Calculated properties

At the DD-PBE0 on HSE06 geometries level, Mg on Si's site in β-Si3N4 (P63/m) (charge -1, spin 1/2, about Cs symmetry, nucleus: Si with 4 N at 1.73 to 1.74 Å, 3.34 Å from the atom with the most spin, mean of 4 alike) shows a spin-up minus spin-down electron count in the atom's Voronoi cell of 0.000 electrons.
According to PBEsol on HSE06 geometries, a substitutional indium dopant complexed with a substitutional zinc dopant in diamond cubic silicon (charge 0, spin 1/2, about Cs symmetry, nucleus: Si with 1 Zn at 2.32 Å and 3 Si at 2.33 to 2.36 Å, 4.07 Å from the atom with the most spin) (remark: the cell is far too small for this state) has a spin-up minus spin-down electron count in the atom's Voronoi cell of 0.005 electrons.
At the hybrid DFT (HSE06) level, a magnesium atom occupying a hafnium lattice site complexed with the oxygen vacancy in m-hafnium dioxide (charge +1, spin 1/2, on the O site with 3 Hf at a mean 2.08 Å, about C1 symmetry, nucleus: Hf with 7 O at 2.04 to 2.26 Å, 4.62 Å from the atom with the most spin) (remark: this charge is never the stable one) shows a spin-up minus spin-down electron count in the atom's Voronoi cell of 0.002 electrons and an atomic d spin population ρ_d (PAW sphere) of 0.001 electrons.
At the DD-PBE0 on HSE06 geometries level, Ti on Si's site next to a vacancy of Si in 4H-SiC (P63mc) (4H polytype, charge -3, spin 1/2, on the hexagonal site of Si and the quasi-cubic site of Si, about C1 symmetry, nucleus: Si with 4 C at 1.83 to 1.90 Å, 1.83 Å from the atom with the most spin) shows a spin-up minus spin-down electron count in the atom's Voronoi cell of 0.008 electrons.
According to r²SCAN on HSE06 geometries, an aluminum atom occupying a silicon lattice site in disilicon dinitride oxide (Si2N2O) (Cmc21, No. 36) (charge 0, spin 1/2, about C1 symmetry, nucleus: Si with 1 O at 1.61 Å and 3 N at 1.71 to 1.76 Å, 1.76 Å from the atom with the most spin, mean of 2 alike) has a spin-up minus spin-down electron count in the atom's Voronoi cell of -0.006 electrons.
At the PBEsol on HSE06 geometries level, C on Si's site in α-quartz SiO2 (P3221) (charge -1, spin 1/2, about C1 symmetry, nucleus: Si with 4 O at 1.60 to 1.63 Å, 2.9 Å from the atom with the most spin) (remark: this charge is never the stable one) shows a spin-up minus spin-down electron count in the atom's Voronoi cell of 0.026 electrons.
At the hybrid DFT (HSE06) level, Ti on Hf's site in HfZrO4 (Pc) (polar orthorhombic phase, Hf and Zr in alternate (001) planes, charge +1, spin 1/2, about C1 symmetry, nucleus: Zr with 7 O at 2.03 to 2.29 Å, 2.29 Å from the atom with the most spin) (remark: a lower, rearranged state exists) shows a spin-up minus spin-down electron count in the atom's Voronoi cell of -0.005 electrons, a site-projected net spin of s character (PAW sphere) of -0.001 electrons and an atomic d spin population ρ_d (PAW sphere) of -0.004 electrons.
According to r²SCAN on HSE06 geometries, a fluorine atom occupying an oxygen lattice site in hexagonal lanthanum(III) oxide (P-3m1, No. 164) (charge 0, spin 1/2, on the O site with 6 La at a mean 2.73 Å, about C3v symmetry, nucleus: F with 6 La at 2.79 to 2.84 Å and 6 O at 3.08 to 3.11 Å, part of the defect, 5.04 Å from the atom with the most spin) (remark: this charge is never the stable one; the defect's images may have set the spin's place) has a spin-up minus spin-down electron count in the atom's Voronoi cell of 0.018 electrons.
According to hybrid DFT (HSE06), the hydrogen interstitial in rutile (titania) (charge 0, spin 1/2, about C1 symmetry, nucleus: Ti with 6 O at 1.97 to 2.12 Å, with the most spin) has a spin-up minus spin-down electron count in the atom's Voronoi cell of 0.743 electrons, a site-projected net spin of s character (PAW sphere) of 0.006 electrons, a p-projected spin magnetization within the atom's PAW sphere of 0.006 electrons and an atomic d spin population ρ_d (PAW sphere) of 0.723 electrons.
According to hybrid DFT (HSE06), a chromium atom occupying a gallium lattice site in IGZO (InGaZnO4) (P2/m, No. 10) (Ga and Zn ordered in rows, charge +1, spin 1, about Cs symmetry, nucleus: Cr with 5 O at 1.75 to 2.09 Å, part of the defect and with the most spin) has a spin-up minus spin-down electron count in the atom's Voronoi cell of 1.949 electrons, a site-projected net spin of s character (PAW sphere) of 0.016 electrons, a p-projected spin magnetization within the atom's PAW sphere of 0.011 electrons and an atomic d spin population ρ_d (PAW sphere) of 1.933 electrons.
At the PBEsol on HSE06 geometries level, Ge on Hf's site in HfSiO4 (I41/amd) (charge -1, spin 1/2, about C2v symmetry, nucleus: Si with 4 O at 1.62 to 1.63 Å, 3.7 Å from the atom with the most spin, mean of 2 alike) (remark: this charge is never the stable one) shows a spin-up minus spin-down electron count in the atom's Voronoi cell of 0.005 electrons.
According to r²SCAN on HSE06 geometries, a zirconium self-interstitial in monoclinic zirconium oxide (charge -1, spin 1/2, about C1 symmetry, nucleus: Zr with 7 O at 2.10 to 2.36 Å and 1 Zr at 2.63 Å, 5.11 Å from the atom with the most spin) has a spin-up minus spin-down electron count in the atom's Voronoi cell of 0.119 electrons.
According to PBEsol on HSE06 geometries, Ga on Sn's site in rutile SnO2 (P42/mnm) (charge +1, spin 1, about C2v symmetry, nucleus: Sn with 6 O at 2.01 to 2.19 Å, 2.19 Å from the atom with the most spin, mean of 2 alike) (remark: not a gapped ground state in this method) has a spin-up minus spin-down electron count in the atom's Voronoi cell of -0.006 electrons.
At the r²SCAN on HSE06 geometries level, a germanium–silicon divacancy in zinc blende SiGe (an ordered alloy, charge -3, spin 1/2, about C1 symmetry, nucleus: Si with 4 Ge at 2.41 to 2.45 Å, 5.69 Å from the atom with the most spin) (remark: sensitive to the k-mesh) shows a spin-up minus spin-down electron count in the atom's Voronoi cell of 0.046 electrons.
According to PBEsol on HSE06 geometries, the vacancy complexed with the fluorine interstitial in germanium-I (at the measured lattice, charge -2, spin 1/2, about C1 symmetry, nucleus: Ge with 4 Ge at 2.45 to 2.46 Å, 2.46 Å from the atom with the most spin) (remark: probably depends on the cell's size; sensitive to the k-mesh) has a spin-up minus spin-down electron count in the atom's Voronoi cell of 0.033 electrons.